Simulation summary

1. TaSi4GeC4 in Cm: PET-OMat-S (machine-learned potential) mean atomic volume 12.8 Å3/atom
2. As1 Bi1 Sc2 in R-3m, rhombohedral: PET-OMAD-S (machine-learned potential) mean atomic volume 22.8 Å3/atom
3. CuInAg in P21/m: GGA-PBEsol mean atomic volume 16.5 Å3/atom
4. Hf2 O6 Pb1 Sr1 in Imm2, orthorhombic, under uniaxial strain of -2% in the [001] direction: r2SCAN meta-GGA mean atomic volume 13.7 Å3/atom
5. Au6 Hf3 Pd2 Sc1 in I4mm, tetragonal: PET-OMat-S (machine-learned potential) mean atomic volume 18.2 Å3/atom
6. ordered Ti2In0.5Ga0.5 in C2/m, monoclinic: MACE-MPA-0 (machine-learned potential) mean atomic volume 17.4 Å3/atom
7. S3 Sc2 Se1 Sn1 in Cm, monoclinic: r2SCAN+SOC mean atomic volume 24.6 Å3/atom
8. S1 Sb1 V2 in R3m, rhombohedral: MACE-MPA-0 (machine-learned potential) mean atomic volume 16.7 Å3/atom